Within r2SCAN meta-GGA, hexagonal BaSn3O4 (#190) is found to have a per-atom electron population of the occupied O(2p) states of 5.0 and an O 2p-band center vs. VBM (occupied states) of -3.33 eV.

Within r2SCAN shifted to the HSE06 gap, monoclinic Ca3SeO6 (#14) is found to have a photon energy at which the direct absorption coefficient reaches 1 μm⁻¹ of 5.26 eV, a calculated onset–gap separation (E_onset − E_gap) of 0.45 eV, a photon energy at which the direct absorption coefficient reaches 10 μm⁻¹ of 5.77 eV, a linear absorption coefficient (direct transitions, 589 nm) of 0.00 per μm and a limiting efficiency of a 0.5-micrometre-thick solar cell based on the direct absorption spectrum of 0.0 %.

Within r2SCAN+U shifted to the HSE06 gap, monoclinic MnP2O7 (#4) is found to have a refractive index at 589 nm at 42° to the c axis of 1.91, a refractive index for 589 nm light polarised parallel to the b-axis of 2.01 and an index of refraction at 26° to the a-axis for a wavelength of 589 nm of 2.06.

tetragonal Y2FeAl8 (#123) was studied in r2SCAN meta-GGA, where its single-crystal elastic constant C11 equals 185 GPa, its single-crystal elastic constant C12 equals 31.4 GPa, its single-crystal elastic constant C13 equals 40.5 GPa, its single-crystal elastic constant C33 equals 185 GPa, its single-crystal elastic constant C44 equals 75.0 GPa and its single-crystal elastic constant C66 equals 71.8 GPa.